We ran SG4 on Sn3Ag2SiAs6 [P1] (remark: doubtful: it includes the strain energy of another functional's geometry) and found that its formation energy is 0.05 eV/atom.

When a Pb-for-Ag substitution (4-fold site) in Ag6GeSO8 [I41/amd] (1 in 12) is calculated with mBEEF (remark: doubtful: it includes the strain energy of another functional's geometry), the substitution energy is -1.24 eV.